Simulation summary

- α-AlF3(01-12) with one extra AlF3 formula unit, reaction Al(C2H5)* + F* + C2H6(g) → Al(C2H5)2* + HF(g) at the added Al atom (originally bonded to 5 F), surface unit cell of 1.92 nm²: HSE06-D3(BJ)//r²SCAN+rVV10 (remark: not checked against measurements; a state may be metastable) energy change on ligand uptake 2.29 eV
- β-ZrF4 (100) surface, reaction ZrBr2* + F* + SiBr4(g) → ZrBr3* + SiFBr3(g) at a top Zr atom (originally bonded to 6 F), surface unit cell of 1.54 nm²: RPBE//r²SCAN+rVV10 (remark: not checked against measurements; a state may be metastable) energy change on ligand uptake 0.45 eV
- (111) facet of SrF2, reaction Sr(acac)* + F* + Sn(acac)2(g) → Sr(acac)2* + SnF(acac)(g) at a top Sr atom (originally bonded to 7 F), surface unit cell of 1.29 nm²: HSE06-D3(BJ)//r²SCAN+rVV10 (remark: not checked against measurements; crowded by its periodic images) energy change on ligand uptake -0.04 eV
- (0001) facet of LaF3, reaction La* + F* + Hhfac(g) → La(hfac)* + HF(g) at a top La atom (originally bonded to 9 F), surface unit cell of 1.33 nm²: r²SCAN+rVV10 (remark: not checked against measurements) energy change on ligand uptake -0.35 eV
- Cl-terminated m-HfO2(-111) (9.2 Cl nm⁻²), reaction Hf(OCH3)3* + Cl* + CH3OH(g) → Hf(OCH3)4* + HCl(g) at a top Hf atom (originally bonded to 4 O and 3 Cl), surface unit cell of 1.31 nm²: ωB97M-V//r²SCAN+rVV10 (remark: not checked against measurements; a state may be metastable; includes the strain of a crowded layer; may include a rearrangement of the surface) energy change on ligand uptake 0.02 eV
- fluorinated monoclinic ZrO2(-111), with 18.0 F per nm², reaction Zr(hfac)2* + F* + Hhfac(g) → Zr(hfac)3* + HF(g) at a top Zr atom (originally bonded to already come out onto the surface, 6.4 Å from its site, and has 6 F), in a rebuilt form of the surface, 1.33 nm² cell: ωB97M-V//r²SCAN+rVV10 (remark: not checked against measurements; crowded by its periodic images; the surface has many rebuilt forms, and lower ones may exist; the surface is metastable, as it has a lower form) energy change on ligand uptake -0.13 eV
- (111) facet of BaF2, reaction Ba(acac)* + F* + Hacac(g) → Ba(acac)2* + HF(g) at a top Ba atom (originally bonded to 7 F), surface unit cell of 1.48 nm²: HSE06-D3(BJ)//r²SCAN+rVV10 (remark: not checked against measurements) energy change on ligand uptake 0.09 eV
- fluorinated hexagonal wurtzite (P6_3mc) ZnO(10-10) with 11.9 F/nm², reaction Zn* + F* + HI(g) → ZnI* + HF(g) at a top Zn atom (originally bonded to 4 F and 1 O), surface unit cell of 1.34 nm²: HSE06-D3(BJ)//r²SCAN+rVV10 (remark: not checked against measurements; the surface is metastable, as it has a lower form) energy change on ligand uptake -1.11 eV